First-principles data

- CuAlSnSe₄ (No. 82), -1% isotropic strain within the (001) plane: HSE06 calculated E_gap 1.7 eV; vs measured: unstrained CuAlSnSe4 (tetragonal): band gap 1.9 eV
- Ge₃Si₇ (No. 44): PET-MAD-S 1.6 (machine-learned potential) lowest zone-center optical phonon frequency (negative if imaginary) 81.09 cm-1
- LiCaBN₂ (No. 119): PET-MAD-S 1.6 (machine-learned potential) bulk elastic modulus 63 GPa
- Nb3Mo2 (I4/mmm): HSE06 (remark: without LO-TO splitting) top zone-centre optical mode 251 cm-1
- Ba3BSbO3 (P63/mmc): r²SCAN electron effective mass 0.89 m0
- YMn₂Pb₂ (No. 139): PET-OMat-S (machine-learned potential) (remark: not the ground state) lowest zone-center optical phonon frequency (negative if imaginary) 49.35 cm-1
- diphosphorus triselenide (No. 164): r2SCAN+rVV10 ΔEf 0.1 eV/atom
- MgCo (No. 123): HSEsol total magnetic moment per atom 0.7 μB/atom